{"formula": "rutile SnO2", "sg": "P42/mnm, tetragonal", "case": "oxygen–tin divacancy (V_O–V_Sn), charge -1, spin 1/2, about C1 symmetry, nucleus: Sn with 6 O at 1.93 to 2.13 Å, 2.09 Å from the atom with the most spin", "xc": "PBEsol on HSE06 geometries", "remark": "the isotropic part lacks core polarization", "¹¹⁹Sn isotropic hyperfine parameter [MHz]": 219, "axial component b of the tin-119 hyperfine tensor (A∥ = A_iso + 2b) [MHz]": 4.87}